Simulation summary

GGA-PBEsol predicts that cubic ordered Sn0.625Si0.375 (space group P-43m, No. 215) has a compression modulus of 55 GPa.